Computed values

Within LDA, orthorhombic aluminium tungstate (remark: the highest polar mode's) is found to have a TO phonon at Γ of 1059 cm⁻¹.
Within HSE06+D3, xenotime-type scandium(III) phosphate (remark: the highest polar mode's) is found to have a TO phonon at Γ of 1108 cm⁻¹.
As measured, PbSe (Fm-3m) has a zone-centre TO phonon of 44 cm⁻¹ (NaCl type, 77 K). rock-salt lead monoselenide [Fm-3m] was studied in LAK (remark: negative for an imaginary frequency, so the structure is unstable in this method), where its TO phonon at Γ equals -49.6 cm⁻¹.
Within r2SCAN+rVV10, monoclinic ZrS3 (zirconium trisulphide) [P21/m] (remark: the highest polar mode's) is found to have a TO phonon at Γ of 533 cm⁻¹.